Compound  Space group  Case  Method  Semilocal IP [eV]  Semilocal EA [eV]
K2Cu2GeSe4  Ibam  (001) surface  r²SCAN+rVV10  1.98  1.03
BaSeO₄ (barium selenate)  #62  (210) surface, atoms: as cut  r2SCAN meta-GGA  7.61  2.74